amorphous InGaZnO4 (cooled at 3 K/ps), O atom (bonded to 1 In, 1 Ga and 1 Zn; 2.71 Å from the defect) at an O vacancy holding one H (charge +1; as H on metal; the missing O was bonded to 2 In, 1 Ga and 1 Zn; nearest metals Ga at 1.6 Å, Zn at 2.0 Å, In at 2.2 Å, In at 2.6 Å and Zn at 3.3 Å)
functional: LAK on r²SCAN geometries
remark: such values missed their lab check; a learned potential made the glass
nuclear quadrupole coupling constant C_Q of ¹⁷O: 4.90 MHz